Computed values

Mg2NiCr3S8 (space group R-3m) / r2SCAN / rms displacement at 298 K (S, c): 0.096 Å / rms displacement at 298 K (S, perpendicular to c): 0.095 Å
monoclinic SrHfGeO5 (space group C2/c) / r2SCAN / energy above hull: 0.0 meV/atom / cohesive energy: 6.30 eV/atom / density: 6.22 g/cm³ / formation energy with spin-orbit coupling: -3.016 eV/atom
tetragonal AgIn3Sb2Te2 (space group P-4m2), negative charge carriers (e⁻) / r²SCAN + SOC (remark: The undoped crystal's own electrons and holes change the coefficient by 10 μV/K or more up to 10¹⁸ per cm³ at 600 K and up to 10¹⁹ at 900 K, and the second set's often at heavier doping and lower temperature too. Those values hang on the gap, and on giving electrons and holes the same relaxation time. r2SCAN usually makes a gap too narrow. HSE06 gives these bands a gap of 0.27 eV) / Seebeck coefficient at 900 K (doping 1e+18 per cm³): -96 μV/K / Seebeck coefficient at 900 K (doping 1e+19 per cm³): -138 μV/K / Seebeck coefficient at 900 K (doping 1e+20 per cm³): -133 μV/K
PtIn (space group C2/m), at 300 K / r2SCAN (remark: metallic, and in good metals electrons carry most of the heat; the lattice part leaves out scattering by electrons, so may be too high) / lattice thermal conductivity: 1.4 W/(m K) / isotopically pure lattice thermal conductivity: 1.4 W/(m K) / lattice thermal conductivity in 100 nm grains: 1.1 W/(m K) / lattice thermal diffusivity: 0.65 mm²/s / isochoric heat capacity: 2.14 MJ/(m³ K) / heat capacity weighted anharmonic linewidth percent of frequency: 4.8